Formula & Symmetry & Method & Average volume per atom [Å³ per atom] \\
\hline
InCo$_{2}$Pr & Pmma & r2SCAN meta-GGA & 19.7 \\